First-principles data

- cubic F6 K2 Pb1 Zn1 (#225): optB88-vdW cell volume per atom 17.5 Å^3/atom